A sheet of HfSeTe (+1% equibiaxial in-plane strain) was studied in r2SCAN meta-GGA, where its ionisation energy equals 5.11 eV.